Calculated properties

gas-phase proton-transfer reaction HfHI3 + H2 → HfH2I2 + HI; collision-limit rate theory on PW6B95-D3(BJ)//ωB97X-D3(BJ) (remark: the same calculation in ωB97M-V missed its lab check on rates; no saddle was found, and the real rate may be far lower); log10 of the upper-bound bimolecular rate constant in cm³/(molecule·s) at 100 °C (high-pressure limit): -34.4; log10 of the upper-bound bimolecular rate constant in cm³/(molecule·s) at 200 °C (high-pressure limit): -28.6; log10 of the upper-bound bimolecular rate constant in cm³/(molecule·s) at 300 °C (high-pressure limit): -24.8; log10 of the upper-bound bimolecular rate constant in cm³/(molecule·s) at 400 °C (high-pressure limit): -22.2
the reaction Ni(iPr-dad)2* → Ni(iPr-dad)* + iPr-dad* on Al/Ni-terminated NiAl(110) precovered with 21.9 Ni per nm², 1.64 nm² cell, iPr-dad: 1,4-diisopropyl-1,4-diazabutadiene; harmonic transition-state theory on optB88-vdW//rev-vdW-DF2 (remark: the same calculation in rev-vdW-DF2 missed its lab check on clean surfaces' barriers; the barrier may be far too high, as the path may not begin at the reactant's lowest pose; the program warned about an electronic state; DFT didn't follow the whole path; may be too fast, as any rise to the separated fragments isn't counted); log10 of the forward rate constant in s⁻¹ at 200 °C: 5.4; log10 of the forward rate constant in s⁻¹ at 300 °C: 6.8; log10 of the forward rate constant in s⁻¹ at 400 °C: 7.8; log10 of the reaction probability per gas-surface collision at 300 °C: 0.0
tetragonal HfSiO4 (I4_1/amd, tetragonal), F–Y defect pair (F_O–Y_Hf), charge -1, spin 1/2, about Cs symmetry, nucleus: Si with 3 O at 1.63 to 1.64 Å and 1 F at 1.95 Å, with the most spin; DD-PBE0 on HSE06 geometries (remark: this charge is never the stable one; the isotropic part lacks core polarization); Si-29 contact hyperfine constant: -629 MHz; axial spin-dipolar term b of the ²⁹Si A-tensor (A∥ = a_iso + 2b): -40.0 MHz
cubic GaSb (F-43m, cubic), in shear on (110) along [001], other stresses relaxed; RPBE; true shear stress τ at γ = 21%: 6.18 GPa; true shear stress τ at γ = 24.5%: 6.68 GPa; true shear stress τ at γ = 28%: 6.94 GPa; true shear stress τ at γ = 31.5%: 6.74 GPa